silanol-terminated SiO₂ (α-cristobalite, (101) face) with 4.9 single ≡Si–OH sites per nm², B atom (in a molecule with no bond to the surface; bonded to 3 O) of intact adsorbed B(OMe)3, coverage 0.61 per nm²
functional: PBEsol ΔSCF on r²SCAN+rVV10 geometries
remark: not checked against measurements
core-level B 1s binding-energy shift (relative to B bonded to 3 O in gaseous B(OMe)3): 0.77 eV

amorphous mixed oxide of indium, gallium and zinc in the atomic proportions 1:2:1, Zn atom (bonded to 4 O; 3.73 Å from the defect) at an O vacancy (charge +2; the missing O was bonded to 2 Ga and 2 Zn; nearest metals Ga at 2.1 Å, Zn at 2.2 Å, Zn at 2.5 Å, Ga at 2.6 Å and Ga at 3.4 Å)
functional: HSE06 on r²SCAN geometries
remark: such values missed their lab check; a learned potential made the glass
C_Q(⁶⁷Zn): -17.1 MHz

an O vacancy near the interface of orthorhombic Hf0.5Zr0.5O2(100) on amorphous Al2O3, 0.8 Å into the orthorhombic Hf0.5Zr0.5O2 from interface 1, total charge 0, reaction: the O vacancy + H2 → 2 H on its cations
functional: r²SCAN+rVV10
remark: one path at one site in one model; the bonds that change differ from those named; a carrier stays in the bands, so the reacting atoms have another charge; not checked against measurements
reverse barrier: 0.56 eV

alpha-aluminum(III) oxide (R3̄c, rhombohedral), complex of a zinc dopant on an aluminum site and a fluorine dopant on an oxygen site, charge -1, spin 1/2, about C1 symmetry, nucleus: Zn with 3 O at 1.93 to 2.24 Å and 1 F at 2.06 Å, part of the defect and with the most spin
functional: r²SCAN on HSE06 geometries
remark: this charge is never the stable one
zinc-67 nuclear quadrupole coupling constant (NQCC): 19.8 MHz
N↑ − N↓ in the atom's Voronoi cell: 0.227 electrons